DFT results

GaBAl4N6 (Cm) was studied in DFT (LDA) (remark: doubtful: it includes the strain energy of another functional's geometry), where its energy of mixing from GaAl2N3 and BAl2N3 in the Imm2 structure equals 22.52 meV/atom.